compound  space group  theory  result
FeBrCl  P63mc  r²SCAN+rVV10  calculated density 4.12 g/cm^3; E_hull (compound itself excluded from the hull) 7 meV/atom; cohesion energy 3.49 eV atom⁻¹
CsPTeO6  P312  r²SCAN+rVV10  calculated density 4.64 g/cm^3; E_hull (compound itself excluded from the hull) 121 meV/atom; cohesion energy 4.38 eV atom⁻¹
Cr(SO4)(OH)  C2/c  DFT (PBE)  calculated density 3.13 g/cm^3; E_hull (compound itself excluded from the hull) 0 meV/atom; cohesion energy 4.58 eV atom⁻¹
RbBaBiHfO6  F-43m  DFT (r2SCAN)  calculated density 7.99 g/cm^3; E_hull (compound itself excluded from the hull) 12 meV/atom; cohesion energy 5.29 eV atom⁻¹
LaGeSb  Cmcm  DFT (r2SCAN)  calculated density 6.73 g/cm^3; E_hull (compound itself excluded from the hull) 94 meV/atom; cohesion energy 4.38 eV atom⁻¹; density of states at the Fermi level 0.29 per eV per atom
RbLi2Sb  Fm-3m  r²SCAN+rVV10  calculated density 3.67 g/cm^3; E_hull (compound itself excluded from the hull) 136 meV/atom; cohesion energy 2.27 eV atom⁻¹
Cs2LiMnCl6  P4/mmm  r²SCAN+U+rVV10  calculated density 3.48 g/cm^3; E_hull (compound itself excluded from the hull) 20 meV/atom
MgPtTe2Br2  P3m1  r²SCAN+rVV10  calculated density 6.27 g/cm^3; E_hull (compound itself excluded from the hull) 32 meV/atom; cohesion energy 3.69 eV atom⁻¹